Relaxed structures from a DFT study of Sn on Si's site next to Sn on Si's site in SiO2 (P3221)

They can include metastable forms, forms that only their symmetry keeps from distorting, and reference structures, such as a clean host or a free molecule. Many lattices were held, and may come from another functional. Learned potentials proposed many of the starting structures, and made any amorphous part.

A supercell with the defect (96 O, 46 Si and 2 Sn atoms, charge -1, net moment 1 μB), relaxed in HSE06:
144
Lattice="-12.2981 4.2602 0 -2.4596 -12.7805 0 7.3788 4.2602 10.8321" pbc="T T T"
Si -5.997 -10.513 0.022
Si -8.501 -6.287 0.035
Si -11.038 -2.089 0.005
Si -8.492 2.212 0.036
O -4.534 -10.248 0.632
O -7.04 -5.991 0.646
O -2.2 -5.999 0.606
O -9.584 -1.843 0.649
O -4.626 -1.817 0.644
O -7.004 2.348 0.641
O -11.988 2.44 0.607
O -11.719 -5.598 0.828
O -7.095 -2.511 1.132
O -2.157 -2.542 1.129
O -9.433 -6.8 1.246
O -4.613 -6.743 1.166
O -12.057 -2.528 1.17
O -9.512 1.678 1.181
O -4.519 1.798 1.218
O -2.101 -10.913 1.511
Si -6.061 -6.498 1.823
Si -1.224 -6.53 1.78
Si -8.54 -2.269 1.797
Si -3.602 -2.294 1.798
Si -10.977 1.967 1.777
Si -5.998 1.971 1.826
Si -3.628 -10.72 1.894
Si -10.877 -6.439 1.891
O -1.776 -7.887 2.444
O -11.578 -7.813 2.38
O -11.512 0.601 2.442
O -1.773 0.672 2.444
O -6.588 -7.874 2.468
O -4.111 -3.652 2.5
O -9.004 -3.637 2.502
O -6.483 0.593 2.501
O -1.12 -5.399 2.935
O -3.54 -1.163 2.947
O -8.459 -1.098 2.903
O 1.375 -1.131 2.895
O -6.004 3.134 2.945
O -6 -5.38 2.985
O -3.728 -9.592 3.06
O -10.704 -5.524 3.213
Si -10.019 4.3 3.535
Si -7.534 -8.512 3.609
Si -2.683 -8.506 3.628
Si -0.16 -4.284 3.586
Si -7.521 0.015 3.591
Si -2.643 -0.002 3.606
Si -9.856 -4.265 3.719
Si -5.068 -4.252 3.656
O -1.068 -3.123 4.234
O -8.455 1.178 4.195
O -8.478 -7.379 4.256
O -3.552 -7.335 4.297
O -10.846 -3.152 4.322
O -6 -3.101 4.29
O -3.597 1.089 4.305
O 1.329 1.115 4.258
O -1.717 -9.158 4.749
O 0.767 -4.92 4.742
O -1.642 -0.61 4.717
O -9.062 3.675 4.678
O -4.174 -4.885 4.837
O -6.657 -0.615 4.786
O -4.151 3.614 4.76
O -8.854 -4.81 4.861
Si -8.544 2.31 5.343
Si -8.492 -6.273 5.435
Si 1.326 -6.258 5.44
Si -6.091 -1.966 5.439
Si -1.132 -1.984 5.373
Si -3.664 2.237 5.436
Si 1.258 2.244 5.4
Si -3.632 -6.254 5.484
O 0.312 -1.749 6.038
O -4.624 -1.644 6.027
O -7.095 2.599 5.986
O -7.023 -6.174 6.065
O -2.169 -5.996 6.106
O -9.534 -1.7 6.087
O -2.221 2.472 6.108
O 2.705 2.49 6.062
O -2.15 -2.452 6.522
O 2.759 -2.456 6.512
O -4.593 -6.849 6.634
O 0.298 -6.759 6.578
O -7.091 -2.446 6.609
O 0.248 1.738 6.554
O -4.694 1.75 6.577
O -7.104 6.062 6.556
Si -3.623 -2.27 7.14
Si -6.082 -6.744 7.249
Si -1.147 -6.513 7.241
Si 1.321 -2.237 7.199
Si -6.167 2.004 7.168
Si -1.187 1.975 7.241
Si 3.739 2.024 7.206
Si -8.545 -2.212 7.275
O -4.165 -3.699 7.595
O -6.799 0.631 7.701
O -4.18 4.598 7.744
O 3.164 -7.869 7.823
O -1.669 -7.897 7.876
O 0.805 -3.613 7.861
O -1.699 0.593 7.892
O 3.26 0.636 7.87
O -1.034 -5.402 8.4
O 3.718 -5.329 8.416
O -3.538 -1.226 8.385
O 1.391 -1.115 8.356
O -6.111 3.027 8.416
O -1.065 3.096 8.394
O 3.792 3.148 8.358
O -6.146 -5.81 8.529
Si 2.31 -8.529 9.016
Si -0.096 -4.262 9.036
Si 4.627 -4.118 8.98
Si -2.621 -0.072 9.042
Si 2.297 0.038 9.018
Si -5.098 4.139 8.996
Si -0.145 4.255 9.032
Sn -5.312 -4.169 9.1
O -6.928 -3.081 9.383
O 3.665 -2.934 9.533
O 1.335 1.184 9.613
O -5.986 5.316 9.64
O 1.405 -7.409 9.733
O -1.034 -3.146 9.711
O -3.58 1.046 9.686
O -1.096 5.374 9.676
O 5.696 3.547 10.127
O 0.854 -4.889 10.177
O -1.666 -0.671 10.193
O -6.705 -0.205 10.203
O -4.156 3.543 10.16
O 0.797 3.655 10.201
O 3.179 -0.517 10.252
O -3.993 -4.869 10.353
Sn -5.99 -1.923 10.755
Si 3.711 -1.938 10.805
Si 6.235 2.189 10.786
Si 1.297 2.257 10.818
